DFT results

[r²SCAN on HSE06 geometries] diamond cubic silicon, (Sn_Si + In_Si) complex, charge 0, spin 1/2, about C3v symmetry, nucleus: Sn with 3 Si at 2.52 Å and 1 In at 2.80 Å, part of the defect and with the most spin: N↑ − N↓ in the atom's Voronoi cell = 0.232 electrons